crystal; space group; system; theory; remark; result
B4 O12 Sc3 Y1; R32, rhombohedral; valence-band holes; HSE06 with spin–orbit coupling; -; "absolute Seebeck coefficient S(T = 900 K) at doping level N = 1e+18 cm⁻³ 811 μV K⁻¹; absolute Seebeck coefficient S(T = 900 K) at doping level N = 1e+19 cm⁻³ 613 μV K⁻¹; absolute Seebeck coefficient S(T = 900 K) at doping level N = 1e+20 cm⁻³ 415 μV K⁻¹; absolute Seebeck coefficient S(T = 900 K) at doping level N = 1e+21 cm⁻³ 220 μV K⁻¹"
S4 Sc3; C2/m, monoclinic; -; r²SCAN; -; "highest phonon frequency ω_max 355 cm-1; mean phonon frequency 232 cm-1; Debye temperature from the first moment of the phonon density of states 444 K; maximum phonon gap width Δω_max 0 cm-1; zero-point energy correction 43.1 meV atom⁻¹; gravimetric heat capacity at constant volume (298 K) 0.594 kJ/(kg K)"
Cu1 S2 Y1; P2/m, monoclinic; -; r²SCAN; -; "highest phonon frequency ω_max 351 cm-1; mean phonon frequency 188 cm-1; Debye temperature from the first moment of the phonon density of states 362 K; maximum phonon gap width Δω_max 13 cm-1; zero-point energy correction 35.0 meV atom⁻¹; gravimetric heat capacity at constant volume (298 K) 0.425 kJ/(kg K)"
O6 Sr1 Te1 Ti1; P312, trigonal; valence-band holes; HSE06 with spin–orbit coupling; The holes are so heavy that they may hop rather than move in bands, which the calculation assumes; "maximum PF/τ at 300 K 14 ×10¹⁰ W/(m K² s); maximum PF/τ at 600 K 16 ×10¹⁰ W/(m K² s); maximum PF/τ at 900 K 16 ×10¹⁰ W/(m K² s)"